Q: What does MACE-MPA-0 (machine-learned potential) give for monoclinic ordered Mo0.5W2.5Ta (space group No. 6) (remark: without LO-TO splitting)?
A: The top optical phonon is 220 cm⁻¹.

Task: estimate the r2SCAN-L result for orthorhombic MnVO4 (space group No. 26).
Answer: net moment 0.7 μB per atom

Task: estimate the PET-OMAD-S (machine-learned potential) result for Cs2Hg2S3 (space group C2/m) (remark: without LO-TO splitting).
Answer: top optical phonon 315 cm⁻¹

Task: estimate the RS-DDH result for monoclinic C20H12F2N4O4 (space group No. 15) (+0.5% (100) biaxial strain).
Answer: theoretical smallest direct gap 3.688 eV

Task: estimate the PET-MAD-S 1.6 (machine-learned potential) result for TiCu3Al8 (space group C222) (at 3 GPa).
Answer: volume 15 Å³ per atom

Q: What does PBEsol give for hexagonal Mn2P (space group No. 194) (remark: doubtful: it relaxed to a cell whose proportions differ from the given one's by over 8%; without LO-TO splitting)?
A: The top optical phonon is 491 cm⁻¹.

Task: estimate the BEEF-vdW result for tetragonal Pb2Mg2SSe3 (space group No. 99).
Answer: mean electron mass 0.51 electron masses

Task: estimate the MACE-MPA-0 (machine-learned potential) result for hexagonal Hf4MoN3 (space group No. 194) (remark: without LO-TO splitting).
Answer: top optical phonon 468 cm⁻¹

Q: What does r2SCAN give for Ta8N (space group P42/mnm)?
A: The energy of formation is -0.3 eV per atom.

Task: estimate the r2SCAN+rVV10 result for monoclinic C4Cl6Ge2O4Ru (space group No. 14) (under 1 GPa pressure) (remark: doubtful).
Answer: hole mass (harmonic mean over directions) 3.490 m_e

Task: estimate the r2SCAN result for orthorhombic CrCu3 (space group No. 59) (remark: not the ground state).
Answer: net moment 1.0 μB per atom

Q: What does r2SCAN give for V4CrSi3 (space group I4/mcm) (on the lattice of Mo4CrSi3)?
A: The density of states within about 0.4 eV of the Fermi level is 0.837 states/eV per atom.